Calculated properties

Task: estimate the r2SCAN meta-GGA result for 3 H added to a Ga vacancy near the interface of a-Al₂O₃ deposited on a-InGaZnO₄ (depth in a-InGaZnO₄ = 0.4 Å, relative to interface 1) (remark: one site in one model; this method missed its lab check).
Answer: O-H bond length (charge state 0) 0.982 Å, harmonic O-H stretch wavenumber (charge state 0) 3428 cm-1, anharmonic O-H stretch wavenumber (charge state 0) 3172 cm-1, harmonic O-D stretch wavenumber (charge state 0) 2495 cm-1 and anharmonic O-D stretch wavenumber (charge state 0) 2361 cm-1

Q: What does r2SCAN meta-GGA give for an O vacancy with added H near the interface of amorphous Al2O3 on amorphous InGa3Zn2O8 (4.9 Å into the amorphous InGa3Zn2O8 from interface 1) (remark: one site in one model; the passivant doesn't stay bonded at the defect; its depth differs with its charge; this method missed its lab check)?
A: The O-H bond length (charge state +3) is 1.016 Å, the harmonic O-H stretch wavenumber (charge state +3) is 2703 cm-1, the anharmonic O-H stretch wavenumber (charge state +3) is 2145 cm-1, the harmonic O-D stretch wavenumber (charge state +3) is 1968 cm-1 and the anharmonic O-D stretch wavenumber (charge state +3) is 1681 cm-1.